rev-vdW-DF2//r²SCAN+rVV10 predicts that a neutral Te atom on Ge's site in clean Ge(001)-2×1 (1.28 nm² cell) (remark: r2SCAN+rVV10 missed its lab check; includes a rearrangement of the surface; may include the trapping of the dopant's carrier; the dopant has lost some of that site's bonds) has a segregation energy to the 4th atomic layer from the 9th, under a dimer row (negative = energetically favored) of -0.73 eV.
HSE06-D3(BJ)//r²SCAN+rVV10 predicts that a neutral S atom on Si's site in hydrogen-covered Si(001) (2×1 reconstruction, lateral strain −3.0%) (2.22 nm² supercell) (remark: r2SCAN+rVV10 missed its lab check; a carrier lies partly on the slab's underside; its electronic state is in doubt) has a surface segregation energy from the 9th to the 4th atomic layer (below a dimer row), negative if favored of 0.04 eV.